HgMgTe4Zn2 (Cm, monoclinic) by r2SCAN -> ΔH_f -0.57 eV atom⁻¹